Computed values

bare α-Al2O3(0001), surface O atom (bonded to 3 Al, and to Si of the adsorbate; level with the adsorbate-free surface's top heavy atom) beside reacted SiH3Cl (split into SiH3 (on O) and Cl (on Al)), coverage 0.73 per nm² by r2SCAN on r2SCAN+rVV10 geometries (remark: other products may be lower) → Bader charge of O (ground state) -1.69 e, Bader charge of O (with the core hole, counting its charge) -0.99 e